| Compound | System | Functional | Remark | Result |
|---|---|---|---|---|
| amorphous In-Ga-Zn oxide (In:Ga:Zn = 5:1:3) | Zn atom (bonded to 4 O; 3.81 Å from the defect) at interstitial H (charge +1; as a hydroxyl; nearest metals Zn at 2.3 Å, Zn at 2.6 Å, In at 2.6 Å, In at 2.6 Å and Ga at 2.8 Å) | r2SCAN | not checked against measurements; a learned potential made the glass; without the cell's charged background, about 0.2 eV higher per unit of positive charge; with the core hole its sign may differ | initial-state Zn 1s binding-energy shift (relative to its element's mean in the defect-free film) 0.11 eV; initial-state Zn 1s binding-energy shift (relative to the same atom without the defect) -0.08 eV |
| isolated slab with 6 metal-atom layers built from bulk ferroelectric Pca21 ZrO2 in the (010) orientation | polar axis c, with 2 × (O replaced by 2 F) on each face per 27 Å² cell | r2SCAN+rVV10 | not checked against measurements; it may have no barrier to the lower form; only metastable | spacing between cation layers 1 and 2 (counted from the face with the higher vacuum level) 2.349 Å; spacing between cation layers 2 and 3 (counted from the face with the higher vacuum level) 2.704 Å; spacing between cation layers 3 and 4 (counted from the face with the higher vacuum level) 2.381 Å; spacing between cation layers 4 and 5 (counted from the face with the higher vacuum level) 2.665 Å; spacing between cation layers 5 and 6 (counted from the face with the higher vacuum level) 2.563 Å |
| In-Zn-O in the amorphous phase (In:Zn at. ratio 1:5) | In atom (neighbours O at 2.16, 2.17, 2.17 and 2.23 Å; H at 1.76 Å; nearest metal Zn at 3.05 Å; 1.76 Å from the defect) at an O vacancy holding two H (charge +2; as one H on metal and a hydroxyl; the missing O was bonded to 3 In; nearest metals In at 2.1 Å, In at 2.2 Å, In at 2.9 Å, Zn at 3.5 Å and In at 3.6 Å) | r2SCAN ΔSCF | not checked against measurements; a learned potential made the glass; without the cell's charged background, about 0.2 eV higher per unit of positive charge | core-level In 3d binding-energy shift (relative to its element's mean in the defect-free film) 0.15 eV |
| H at a subsurface interstitial site of Ir(111) | the most weakly bound atom of an adsorbed layer of 10.3 H atoms/nm² (6 per cell), with the others left on the surface, most stable site up to 2.15 Å deep | rev-vdW-DF2 | metastable, as a structure with another adatom moved lies lower | largest displacement of a host atom (in the cell, from all its H atoms together) 0.45 Å; strain energy of the host lattice (in the cell, from all its H atoms together) 0.91 eV |